First-principles data

Within DD-RSH-CAM, Pt incorporated on the Li sublattice in LiNbO3-type lithium tantalate is found to have a closest platinum–oxygen distance, charge state +3 of 1.97 Å, a displacement of Pt from the lattice site in charge state +3 of 0.33 Å, a closest platinum–oxygen distance, charge state +2 of 2.01 Å, a displacement of Pt from the lattice site in charge state +2 of 0.27 Å, a closest platinum–oxygen distance, charge state +1 of 2.04 Å and a displacement of Pt from the lattice site in charge state +1 of 0.26 Å.